RPBE//r2SCAN+rVV10 predicts that the etch step Br2(g) → Br (on a further Si) + Br (on the site's own Si), with the surface's Si-Si parted, and Si-H formed (the first reaction of Br2 near the Si-H end group's bond of (*Si)(*SiH)2SiH) on Si(110) surface with each topmost Si atom bonded to one H atom (simulation cell of 1.25 nm²) (remark: not checked against measurements) has an adsorption energy of the pre-reaction complex (negative if exothermic) of -0.01 eV and an E(product) − E(separated reactants) of 0.08 eV.

PBEsol predicts that the band of the antisymmetric C-H stretch of CH2 bonded to C and Mo (one mode per cell) at the reacting site after the step O-MoCl4* + BEt3 → O-MoEtCl3* + BEt2Cl (earlier: MoCl5 binds at O-H and loses Cl as HCl) on α-cristobalite SiO2(101) with a single-silanol density of 4.9 nm⁻² (in-plane cell area of 1.6 nm²) (remark: the product may have lower forms) has an average length of the stretching bonds of 1.098 angstrom.

PBEsol on HSE06 geometries gives a defect pair of a chlorine dopant on a carbon site and a beryllium dopant on a silicon site (ClC–BeSi) in 4H-silicon carbide (4H polytype, charge 0, spin 1/2, on the hexagonal site of C and the quasi-cubic site of Si, about C1 symmetry, nucleus: Cl with 3 Si at 2.21 to 2.50 Å and 1 Be at 2.23 Å, part of the defect, 2.5 Å from the atom with the most spin) (remark: the isotropic part lacks core polarization; in a test radical the isotropic part was over 25% off the all-electron value) an isotropic part of the ³⁵Cl hyperfine interaction of 56.7 MHz and a b(³⁵Cl) (with A∥ = a + 2b) of 2.06 MHz.

CCSD(T)//ωB97X-D3(BJ) predicts that the protonolysis reaction NbClF4(g) + HCl(g) → NbCl2F3(g) + HF(g) (remark: the same calculation in ωB97M-V missed its lab check on transition metals' reaction enthalpies) has a ΔH_rxn at 298 K of 25.2 kJ/mol.